{"formula": "wurtzite beryllium monoxide", "case": "B atom occupying an O lattice site, charge -3, no free-carrier scattering, 1e20 defects/cm³", "xc": "PBEsol (partly with r²SCAN force constants) + T-matrix and Boltzmann transport", "remark": "the same calculation in r2SCAN missed its lab check on dopants that give free carriers", "average phonon-defect scattering rate at 3 THz due to the mass difference only [ns⁻¹]": 0.017, "average phonon-defect scattering rate at 4 THz due to the mass difference only [ns⁻¹]": 0.053, "average phonon-defect scattering rate at 6 THz due to the mass difference only [ns⁻¹]": 0.27, "average phonon-defect scattering rate at 8 THz due to the mass difference only [ns⁻¹]": 0.89, "average phonon-defect scattering rate at 12 THz due to the mass difference only [ns⁻¹]": 7.5, "average phonon-defect scattering rate at 16 THz due to the mass difference only [ns⁻¹]": 11}
{"formula": "IGZO", "sg": "R3m", "case": "Sc atom occupying a Zn lattice site, ordered model, charge +1, no free-carrier scattering, 1e20 defects/cm³", "xc": "r²SCAN + T-matrix and Boltzmann transport", "remark": "this method missed its lab check on dopants that give free carriers; the real, disordered material conducts heat much less well", "average phonon-defect scattering rate at 1.5 THz due to the mass difference only [ns⁻¹]": 0.053, "average phonon-defect scattering rate at 2 THz due to the mass difference only [ns⁻¹]": 0.20}
{"formula": "α-gallium sesquioxide", "sg": "R-3c", "case": "Cl atom occupying an O lattice site, charge +1, no free-carrier scattering, 1e20 defects/cm³", "xc": "PBEsol (partly with r²SCAN force constants) + T-matrix and Boltzmann transport", "remark": "the same calculation in r2SCAN missed its lab check on dopants that give free carriers", "average phonon-defect scattering rate at 1.5 THz due to the mass difference only [ns⁻¹]": 0.020, "average phonon-defect scattering rate at 2 THz due to the mass difference only [ns⁻¹]": 0.063, "average phonon-defect scattering rate at 3 THz due to the mass difference only [ns⁻¹]": 0.32, "average phonon-defect scattering rate at 4 THz due to the mass difference only [ns⁻¹]": 0.67, "average phonon-defect scattering rate at 6 THz due to the mass difference only [ns⁻¹]": 1.2, "average phonon-defect scattering rate at 8 THz due to the mass difference only [ns⁻¹]": 12}